We ran PBEsol on Sr2Cu in Pnnm (on the lattice of Sr2Au) (remark: without LO-TO splitting) and found that its highest Γ-point phonon frequency is 131 cm⁻¹.
We ran HSEsol on La2PtAl3 in R-3m (at 2 GPa) and found that its computed electronic band gap is 0.00 eV.